Computed values

According to rev-vdW-DF2//r²SCAN+rVV10, the removal of one surface atom as CF2(g) on diamond(100)-(2×1), with one H on each dimer atom, after replacing 7.9 H per nm² by F (surface area of 1.01 nm² per cell) (remark: not checked against measurements; an upper bound) has an E$_{rem}$, lowest value among the sites found, any ligands sourced from the surface of 8.39 eV.
At the detailed balance with unit sticking on optB88-vdW//rev-vdW-DF2 level, HiPr-amd adsorbed on Al/Cu-terminated θ-CuAl2(101) (HiPr-amd: N,N'-diisopropylacetamidine) (remark: the same calculation in rev-vdW-DF2 missed its lab check on binding energies) shows a log10(k$_{des}$/s⁻¹) at 200 °C of 3.5, a log10(k$_{des}$/s⁻¹) at 300 °C of 6.2 and a log10(k$_{des}$/s⁻¹) at 400 °C of 8.0.
According to HSE06, interstitial O near the interface of amorphous HfO2 on amorphous In3GaZn2O8 (4.3 Å into the amorphous In3GaZn2O8 from interface 2, bonded to 2 In + 2 Zn at charge +2, bonded to 3 In + 1 Zn at charge -2) (remark: one site in one model; a metastable level; the glass itself may hold the carrier; includes a wider rearrangement of the stack; not converged with the cell's size; this method missed its lab check; includes rebonding) has a vertical charge transition level above the VBM of amorphous In$_{3}$GaZn$_{2}$O$_{8}$ (charge -1 → -2) of 2.47 eV, a relaxation energy after the vertical transition from charge -1 to -2 of 1.60 eV and a configuration-coordinate difference ΔQ between the -1 and -2 charge states of 9.2 amu^½ Å.
According to PBEsol ΔSCF on HSE06 geometries, an O atom (bonded to 2 Zr at 2.11 to 2.41 Å and 2 Hf at 2.16 to 2.27 Å; 2.2 Å from the defect's centre; 5.1 Å into the orthorhombic Hf0.5Zr0.5O2 from the interface) at an O vacancy (charge +2; 5.9 Å into the orthorhombic Hf0.5Zr0.5O2 from the interface) in a stack of orthorhombic Hf$_{0.5}$Zr$_{0.5}$O$_{2}$(100) film on an amorphous SiO$_{2}$ substrate (remark: atoms' shifts narrowly missed their lab check; one small model of the interface; the alloy is an ordered stand-in) has a ΔBE O 1s vs. the mean reference line in pristine orthorhombic Hf$_{0.5}$Zr$_{0.5}$O$_{2}$ of 0.70 eV, an initial-state part of the O 1s shift relative to the mean line inside the orthorhombic Hf$_{0.5}$Zr$_{0.5}$O$_{2}$ without the defect of 0.79 eV and a final-state part of the O 1s CLS vs. the mean line in the interior of defect-free o-Hf$_{0.5}$Zr$_{0.5}$O$_{2}$ of -0.09 eV.
At the binary-encounter-Bethe (BEB) theory on Hartree-Fock orbitals with an ωB97M-V threshold level, gaseous Sn(Me-amd)2 (name: bis(N,N'-dimethylacetamidinato)tin) (remark: not checked against measurements) shows an incident electron energy at maximum ionization cross section of 73 eV.
According to r²SCAN with semicore states, an O atom (bonded to 1 In and 2 Ga at 1.81 to 2.38 Å) in a-In-Ga-O (cation ratio In:Ga = 1:5) (pristine, quenched model 3) (remark: such values missed their lab check; a learned potential made the glass) has a ¹⁷O NMR quadrupolar coupling parameter C_Q of 5.27 MHz.
At the HSE06 level, a sodium–zirconium defect pair (Na$_\text{i}$–Zr$_\text{Si}$) in α-quartz SiO$_{2}$ (P3$_{2}$21) (charge 0, spin 1/2, about C1 symmetry, nucleus: O with 1 Si at 1.58 Å, 1 Zr at 2.06 Å and 1 Na at 2.14 Å, 2.06 Å from the atom with the most spin) (remark: this charge is never the stable one) shows a p-projected spin magnetization within the atom's PAW sphere of 0.009 electrons.
According to ωB97M-V/SMD//B3LYP-D4 with no outer waters and a literature proton hydration energy, the aqueous equilibrium [La(C4H4O6)(H2O)7]⁺ ⇌ [La(C4H3O6)(H2O)6] + H2O + H⁺ (ligand, in any protonation state: L-tartrate) (remark: this method missed its lab check; the method's mean absolute error on like measurements is 4.1 log units) has a pKa value at 25 °C of 9.8 and a standard reaction free energy ΔG° at 25 °C of 55.7 kJ/mol.
At the HSE06 on r²SCAN+rVV10 geometries level, a freestanding Hf$_{0.5}$Zr$_{0.5}$O$_{2}$ membrane with (001) faces and 6 cation layers, derived from the tetragonal P42/nmc polymorph (2 HCl adsorbed on each side of the slab per 26 Å² cell, Hf and Zr on alternating planes, indexed to a 3.6 × 3.6 × 5.2 Å bulk cell) (remark: not checked against measurements; the bare film is only metastable; sensitive to the arrangement of H) shows a change in ionization potential relative to the bare film (from the bulk VBM, averaged over both surfaces) of 1.03 eV.
At the r2SCAN level, Si substituting for Co at the coincidence interface of B20 CoSi(001) with O-terminated α-quartz SiO2(0001) (one antisite atom per 1.54 nm², matched at 8:7 surface cells, rotated by 0°, SiO2 strained by 2.9% and 1.8%) (remark: not checked against measurements; an idealized interface, with no sites tried inside the SiO2; the partner has distorted; r2SCAN probably overstates its magnetism; the host has moments that may be an artifact; the interface was relaxed in a higher electronic state; the conductor would break within itself first; the fracture surfaces are metastable; the bare oxygen-rich face may have a lower form) shows an antisite segregation energy to the free CoSi fracture surface relative to a substitutional site in bulk CoSi (negative if bound) of -3.43 eV.
At the LAK on r²SCAN geometries level, an O atom (bonded to 2 In and 2 Zn; 2.79 Å from the defect) at interstitial H (charge -1; as a hydroxyl; nearest metals Zn at 2.4 Å, In at 2.6 Å, In at 2.7 Å, Zn at 2.8 Å and In at 2.9 Å) in a-In-Zn-O (cation ratio In:Zn = 2:1) (remark: such values missed their lab check; a learned potential made the glass; it may ionize in a larger cell; metals trap two of the electrons, and in HSE06 such forms are almost never as stable as charge +1; includes a lasting rearrangement of the glass) shows a ¹⁷O NMR quadrupolar coupling parameter C_Q of 3.42 MHz.
At the PBEsol ΔSCF on HSE06 geometries level, an O atom (bonded to 3 Al at 1.77 to 2.01 Å; 4.1 Å from the defect's centre; 4.1 Å into the amorphous Al2O3 from the other interface) at an O vacancy (charge +2; 5.2 Å into the amorphous Al2O3 from the interface) in a stack of amorphous Al$_{2}$O$_{3}$ film on amorphous InGa$_{3}$Zn$_{2}$O$_{8}$ (remark: atoms' shifts narrowly missed their lab check; one small model of the interface) shows an O 1s core-level shift with respect to the mean binding energy in the interior of a-Al$_{2}$O$_{3}$ without the defect of 0.43 eV, an O 1s initial-state shift with respect to the average binding energy in the interior of the amorphous Al$_{2}$O$_{3}$ without the defect of 0.69 eV and a core-hole screening part of the oxygen 1s XPS peak shift from the mean position inside the defect-free amorphous Al$_{2}$O$_{3}$ layer of -0.26 eV.
At the r²SCAN ΔSCF on r²SCAN+rVV10 geometries level, a Ti atom (in C6H18N3Ti; bonded to 3 N, and to 3 Pt of the surface) of the adsorbed product of the step Ti(NMe2)4 → Ti(NMe2)3* + NMe2* on bare Pt(111) slab (adsorbate coverage of 0.94 per nm²) (remark: not checked against measurements; the program warned about the relaxation's electronic state; the product may have lower forms; less sure for a transition metal in a compound) shows a core-level Ti 2p3/2 binding-energy shift (relative to Ti bonded to 4 N in gaseous Ti(NMe2)4, after adding the adsorbate-free surface's work function) of 0.23 eV, an initial-state part of the Ti 2p3/2 shift (relative to Ti bonded to 4 N in gaseous Ti(NMe2)4, after adding the adsorbate-free surface's work function) of 2.94 eV and a final-state (screening) part of the Ti 2p3/2 shift (relative to Ti bonded to 4 N in gaseous Ti(NMe2)4, after adding the adsorbate-free surface's work function) of -2.71 eV.
According to HSE06, substitutional molybdenum on the aluminum site (Mo$_\text{Al}$) in corundum (Al$_{2}$O$_{3}$) (charge +1, spin 1, about C1 symmetry, nucleus: Al with 6 O at 1.85 to 1.98 Å, 3.55 Å from the atom with the most spin, mean of 2 alike) (remark: the isotropic part lacks core polarization) has a smallest-magnitude principal value of the ²⁷Al hyperfine tensor of 4.44 MHz, an intermediate-magnitude principal value of the ²⁷Al hyperfine tensor of 4.54 MHz and a ²⁷Al principal hyperfine constant A$_{ii}$ (largest in magnitude) of 6.65 MHz.
According to LAK on r²SCAN geometries, an H atom (neighbours In at 1.79 Å (which has 5 O), In at 2.24 Å (6 O); nearest O at 2.31 and 2.54 Å) at interstitial H (charge -1; as H on metal; nearest metals In at 1.8 Å, In at 2.2 Å, In at 2.8 Å, In at 3.0 Å and In at 3.3 Å) in amorphous In-Zn oxide (In:Zn = 5:1) (remark: such values missed their lab check, which had only other elements; a learned potential made the glass; the structure isn't a minimum in HSE06; usually not the lowest form at this charge) has a C_Q (e²qQ/h) of ²H of 0.045 MHz and a quadrupolar asymmetry of 0.43.
According to PBEsol, Mg at the fcc Rh Σ7 (321)[-111] symmetric tilt GB (Γ = 1/0.81 atoms/nm²) (remark: only its sign in r2SCAN was checked against measurements) has a change in Griffith work of interfacial separation per solute atom (Rice-Wang, negative if embrittling), solute kept at the site where cleavage finds it of -0.29 eV.